Calculations on an O vacancy near the Al$_2$O$_3$/As-terminated GaAs(001) interface (2.5 Å into the amorphous Al2O3 from interface 1, the upper As-terminated (001) face of GaAs against Al2O3, at a site bonded to 3 Al) with TASK (remark: one site in one model; shallow levels aren't counted) yield a charge state stable throughout the band gap of GaAs of 0.00 e.